DFT results

crystal & system & theory & remark & result \\
\hline
*CH3NH2 → *CH3NH + *H on the Al/Ir-terminated IrAl(110) facet & - & optB88-vdW//rev-vdW-DF2 & not checked against measurements & reaction energy for separately adsorbed reactants and products -0.16 eV \\
elementary step Mo((CH3)3CN)2* → Mo((CH3)3CN)* + (CH3)3CN* on molybdenum (111) & - & r2SCAN+rVV10//rev-vdW-DF2 & this method puts whole depositions too far uphill & reaction energy for separately adsorbed reactants and products 0.76 eV \\
C2H2(a) → CHC(a) + H(a) on the Si-terminated (110) face of Mo5Si3 & - & rev-vdW-DF2 & not checked against measurements & reaction energy for separately adsorbed reactants and products 0.45 eV \\
formation of AlH* and N(CH3)2* from AlH(N(CH3)2)* on the RuAl(100) surface terminated by Al atoms & - & optB88-vdW//rev-vdW-DF2 & this method puts whole depositions too far uphill & reaction energy for separately adsorbed reactants and products 0.69 eV \\
clean (0001) facet of Co & reaction aniline → NHPh* + H* (by N-H scission), cell footprint 0.84 nm² & optB88-vdW//r2SCAN+rVV10 & not checked against measurements & energy change from isolated reactants to adsorbed products, surface annealed -1.65 eV \\
clean (110) facet of W & reaction [S]* + Si2Cl6 → Cl* + [S]Si(SiCl3)Cl2* at a full inhibitor layer of butanethiol (bound by BuSH → C4H9* + S* + ½ H2; 2.7 per nm²), cell footprint 1.48 nm² & optB88-vdW//r2SCAN+rVV10 & not checked against measurements & adsorbed-product state energy with respect to the isolated reactants -0.38 eV \\
amorphous Al2O3 surface with an OH density of 7.2 nm⁻² & reaction O-H* + MoCl5 → O-MoCl4* + HCl at a full inhibitor layer of CF3C2H4SH (bound by CF3C2H4SH + OH* → C3H4SF3* + H2O; 2.7 per nm²), cell footprint 1.11 nm² & r2SCAN+rVV10 & not checked against measurements; one patch of a glass that a learned potential made; other bonds change too; the slab has a lower form & reaction energy from the separated reactants to the separated products -0.38 eV \\
reaction SiF* + H* → HF* + Si* on Si-terminated NbSi2(10-12) & - & RPBE//rev-vdW-DF2 & not checked against measurements & reaction energy for separately adsorbed reactants and products 1.60 eV \\